Calculated properties

tetragonal ZnLi2GeTe4 (I-4, #82) / HSE06+D3 / ΔE_f -0.58 eV/atom
NiO2 (Pa-3) / r2SCAN meta-GGA / ΔE_f -0.73 eV/atom